Simulation summary

Within PET-OMat-S (machine-learned potential), zinc-blende GaAs (F-43m) (+1.5% biaxial strain in the (111) plane) is found to have a strain energy of 4.655 meV/atom and an avg. in-plane stress (+ = tension) of 1.987 GPa.

B2NAs (P-4m2, tetragonal) was studied in PET-OMat-S (machine-learned potential), where its ΔHf equals 0.10 eV/atom.

InAl3Sb2As2 (P-4m2, tetragonal) was studied in PBEsol, where its bulk modulus equals 58 GPa.

Within PBEsol, Heusler ScPd2Sn (Fm-3m) is found to have an elastic constant C44 of 68.05 GPa and an isotropic Poisson ratio (VRH) of 0.385.

BaAlSi (P-6m2, hexagonal) was studied in PBEsol, where its bulk modulus equals 52 GPa.

lanthanum sulfide (P-3m1, trigonal) was studied in RPBE+D3, where its computed lowest direct bandgap equals 2.290 eV. As measured, La2S3 (γ, Th3P4-defect structure, I-43d) has an optical gap of 2.9 eV.

antifluorite magnesium stannide (at 1 GPa) was studied in PBE+SOC (remark: doubtful), where its electronic density of states near the Fermi level (within about 0.2 eV) equals 0.086 states/eV per atom.

ScInN2 (P3m1, trigonal) (-3% biaxial strain in the (0001) plane) was studied in PBE, where its computed VBM–CBM gap equals 1.38 eV.